- sodium tin iodide (NaSn2I5) (Cmcm): r2SCAN average volume per atom 45 Å3/atom
- Sr-Rh-Al compound SrRhAl4 (P4/nbm): r2SCAN average volume per atom 23 Å3/atom
- ordered Ga0.75Al0.25OF (C2): optB86b-vdW average volume per atom 11 Å3/atom
- SmZrN2 (R-3m): PBEsol average volume per atom 14 Å3/atom